First-principles data

Crystal	Space group	Functional	Site magnetic moment (max.) [μ_B]	Magnetisation μ_0M [T]	Magnitude of the spin polarisation P at the Fermi energy [%]	Magnetic energy difference ΔE = E_other − E_FM (lowest-energy other order) [meV per magnetic atom]
HfFe3Co4	Im-3m, #229	DFT-r2SCAN	3.12	1.73	61	173